When Pb2SbTaO6 in P4/mmm is calculated with SCAN, the average DOS within approximately ±0.2 eV of the Fermi level is 0.199 states/eV per atom. When Pb2CrSe2Te in P3m1 is calculated with r2SCAN, the average DOS within approximately ±0.2 eV of the Fermi level is 0.293 states/eV per atom, the spin polarisation in the vicinity of the Fermi level is -2.80 % and the max. atomic spin moment ms is 3.376 μB. We ran PBEsol on In2Ga2SbBi3 in Pm (biaxial ε∥ = -3.6%, (001) plane) (remark: doubtful) and found that its average DOS within approximately ±0.2 eV of the Fermi level is 0.367 states/eV per atom. We ran optB86b-vdW on PdNiSi2 in Pmn21 and found that its average DOS within approximately ±0.2 eV of the Fermi level is 0.290 states/eV per atom. We ran PBEsol on MnNiAg2 in P4/mmm (with the lattice vectors of MnNiZn2) and found that its average DOS within approximately ±0.2 eV of the Fermi level is 0.724 states/eV per atom, its Fermi velocity averaged over the Fermi surface is 3.878 10⁵ m/s, its spin polarisation in the vicinity of the Fermi level is -20.01 % and its max. atomic spin moment ms is 2.971 μB. When hexagonal perovskite BaVS3 is calculated with r2SCAN, the average DOS within approximately ±0.2 eV of the Fermi level is 0.450 states/eV per atom, the spin polarisation in the vicinity of the Fermi level is 91.27 % and the max. atomic spin moment ms is 1.245 μB. When MnFePt3Ni3 in P-4m2 is calculated with PBEsol, the average DOS within approximately ±0.2 eV of the Fermi level is 0.740 states/eV per atom and the max. atomic spin moment ms is 3.369 μB. We ran PBEsol on LiFe2Tl in P63/mmc and found that its average DOS within approximately ±0.2 eV of the Fermi level is 0.863 states/eV per atom, its spin polarisation in the vicinity of the Fermi level is -51.00 % and its max. atomic spin moment ms is 2.402 μB. When Ta2NbN3 in P-6 is calculated with SCAN (remark: doubtful), the average DOS within approximately ±0.2 eV of the Fermi level is 0.092 states/eV per atom. When RuNb4 in I4/mmm (at 3 GPa) is calculated with LDA (VWN), the average DOS within approximately ±0.2 eV of the Fermi level is 1.093 states/eV per atom. We ran PBEsol on Fe2CoPt2Ir3 in Pmm2 and found that its average DOS within approximately ±0.2 eV of the Fermi level is 1.011 states/eV per atom, its spin polarisation in the vicinity of the Fermi level is 11.30 % and its max. atomic spin moment ms is 2.962 μB. When Ru7Co in Im-3m is calculated with PBE (remark: doubtful), the average DOS within approximately ±0.2 eV of the Fermi level is 2.252 states/eV per atom. When NbWS2Se2 in P-6m2 (biaxial ε∥ = +3%, (0001) plane) is calculated with r2SCAN, the average DOS within approximately ±0.2 eV of the Fermi level is 0.434 states/eV per atom. When face-centered cubic Ru is calculated with PBEsol, the average DOS within approximately ±0.2 eV of the Fermi level is 1.040 states/eV per atom, the Fermi velocity averaged over the Fermi surface is 7.028 10⁵ m/s, the Hill-averaged shear modulus GH is 199.7 GPa, the VRH-averaged elastic modulus E is 502.2 GPa, the elastic tensor component C11 is 518.8 GPa and the elastic tensor component C12 is 257.5 GPa. Experiment gives Ru (P63/mmc) a shear modulus of 172 GPa and a Young's modulus of 414 GPa (static). When HfNb3Si3Ge in Pm (+1% uniaxial deformation along [010], cell otherwise fixed) is calculated with PBEsol, the average DOS within approximately ±0.2 eV of the Fermi level is 0.561 states/eV per atom, the total energy per atom referenced to zero strain is 1.382 meV atom⁻¹ and the axial stress under uniaxial loading (tensile positive) is 2.626 GPa. We ran PBEsol on NbW2 in I4/mmm (biaxial ε∥ = +1.6%, (001) plane) and found that its average DOS within approximately ±0.2 eV of the Fermi level is 0.425 states/eV per atom. We ran r2SCAN+D3(BJ) on TaPtSe4 in P2/m and found that its average DOS within approximately ±0.2 eV of the Fermi level is 0.509 states/eV per atom. When PdZnAl6 in Pmmm is calculated with LDA (VWN), the average DOS within approximately ±0.2 eV of the Fermi level is 0.347 states/eV per atom. When InSe in Fm-3m (on the lattice of InTe) is calculated with PBEsol, the average DOS within approximately ±0.2 eV of the Fermi level is 0.609 states/eV per atom, the Fermi velocity averaged over the Fermi surface is 6.934 10⁵ m/s, the elastic tensor component C11 is 22.11 GPa, the elastic tensor component C12 is 27.01 GPa and the elastic tensor component C44 is 17.94 GPa. We ran r2SCAN on Ni2P in P-62m (-1.2% uniaxial strain along [0001]) and found that its average DOS within approximately ±0.2 eV of the Fermi level is 0.558 states/eV per atom and its axial stress under uniaxial loading (tensile positive) is -1.579 GPa. When ZrPt2SeTe5 in P3m1 is calculated with PBE+D3(BJ), the average DOS within approximately ±0.2 eV of the Fermi level is 0.309 states/eV per atom. When Ga4N3Sb in P3m1 (pressurized to 2 GPa) is calculated with rev-vdW-DF2, the average DOS within approximately ±0.2 eV of the Fermi level is 0.146 states/eV per atom. When GaS in P63/mmc (starting prototype: NiAs) is calculated with PBEsol+D3(BJ)+SOC, the average DOS within approximately ±0.2 eV of the Fermi level is 0.299 states/eV per atom and the Fermi velocity averaged over the Fermi surface is 7.559 10⁵ m/s. When PbPtCo2O4 in P2/m is calculated with PBEsol, the average DOS within approximately ±0.2 eV of the Fermi level is 0.270 states/eV per atom. We ran r2SCAN on HfMoN2 in P-3m1 (remark: doubtful) and found that its average DOS within approximately ±0.2 eV of the Fermi level is 0.276 states/eV per atom. When SrCoO3 in Pm-3m (with the lattice vectors of CaCoO3) is calculated with PBEsol, the average DOS within approximately ±0.2 eV of the Fermi level is 0.644 states/eV per atom, the spin polarisation in the vicinity of the Fermi level is -75.57 % and the max. atomic spin moment ms is 1.746 μB. Experimentally, unstrained SrCoO3 (cubic perovskite, Pm-3m) has an ordered moment of 2.1 μB (polycrystal, for Co, electrochemical synthesis). We ran r2SCAN+D4 on La8Te in P-62m and found that its average DOS within approximately ±0.2 eV of the Fermi level is 1.364 states/eV per atom. We ran PBEsol on CoPd2NiGe4 in Pm and found that its average DOS within approximately ±0.2 eV of the Fermi level is 0.326 states/eV per atom. When LiCu2P2 in I4/mmm (uniaxially strained by +1.2% along [001]) is calculated with PBE, the average DOS within approximately ±0.2 eV of the Fermi level is 0.197 states/eV per atom and the total energy per atom referenced to zero strain is 1.061 meV atom⁻¹. We ran PBE on RuCoPtNi in Pmmm (with the lattice vectors of FeCoPtNi) and found that its average DOS within approximately ±0.2 eV of the Fermi level is 1.586 states/eV per atom, its Fermi velocity averaged over the Fermi surface is 2.730 10⁵ m/s, its spin polarisation in the vicinity of the Fermi level is -9.13 % and its max. atomic spin moment ms is 1.365 μB. We ran PBEsol on SbNiO3 in P4mm and found that its average DOS within approximately ±0.2 eV of the Fermi level is 0.411 states/eV per atom. We ran GFN1-xTB (tight binding) on NbSi3C4 in P3m1 and found that its average DOS within approximately ±0.2 eV of the Fermi level is 0.542 states/eV per atom.